| Compound | Space group | Method | Total magnetic moment per atom [Bohr magnetons per atom] |
|---|---|---|---|
| La4O7Se3 | P-1 | DFT (r2SCAN) | 0.00 |